Computed values

Task: estimate the r2SCAN with independent particles and r2SCANh's gap, where absorption reaches 1 per μm result for orthorhombic Ba3Ta2O5N2 (space group Cmc2_1) (gap: own, wavelength: 589, thickness: 500).
Answer: photon energy at which absorption reaches 1 per μm 2.52 eV

Q: What does r2SCAN with independent particles and HSE06's gap, where absorption reaches 1 per μm give for monoclinic ordered Zr0.25Ti0.75O2 (space group P2/c) (gap: HSE06, wavelength: 589, thickness: 500) (remark: by direct transitions alone, 0.15 eV above the indirect gap)?
A: The photon energy at which absorption reaches 1 per μm is 4.79 eV.

Q: What does r2SCAN+rVV10 with independent particles and HSE06's gap, where absorption reaches 1 per μm give for trigonal InTeBr (space group P3m1)?
A: The photon energy at which absorption reaches 1 per μm is 2.34 eV.

Task: estimate the r2SCAN with independent particles and HSE06's gap, where absorption reaches 1 per μm result for GaAlN2 (space group Pmc21) (gap: HSE06, wavelength: 589, thickness: 500).
Answer: photon energy at which absorption reaches 1 per μm 4.40 eV

Task: estimate the r2SCAN with independent particles and B3LYP's gap, where absorption reaches 1 per μm result for tetragonal Li5Al3B2Te10 (space group I-4) (gap: own, wavelength: 532, thickness: 500) (remark: by direct transitions alone, 0.37 eV above the indirect gap).
Answer: photon energy at which absorption reaches 1 per μm 3.62 eV

Q: What does r2SCAN+rVV10 with independent particles and HSE06's gap, where absorption reaches 1 per μm give for triclinic Zn5O8H8Br6 (space group P-1) (remark: by direct transitions alone, 0.09 eV above the indirect gap)?
A: The photon energy at which absorption reaches 1 per μm is 2.47 eV.

Task: estimate the r2SCAN with independent particles and HSE06's gap, where absorption reaches 1 per μm result for Si2As11 (space group P2/m) (gap: HSE06, wavelength: 589, thickness: 500).
Answer: photon energy at which absorption reaches 1 per μm 0.81 eV

Task: estimate the r2SCAN with independent particles and HSE06's gap, where absorption reaches 1 per μm result for monoclinic SiP6SeCl2 (space group P2_1/c) (gap: HSE06, wavelength: 589, thickness: 500).
Answer: photon energy at which absorption reaches 1 per μm 0.91 eV